Simulation summary

At the HSE06 level, magnesium carbodiimide (P6₃/mmc) (shear strain of +2.25% between the [11̄00] and [0001] directions) shows a calculated minimum direct band gap of 5.422 eV. At the r2SCAN level, Cd2Ge (Fm-3m) shows a lowest zone-center optical phonon frequency (negative if imaginary) of 97.03 cm^-1.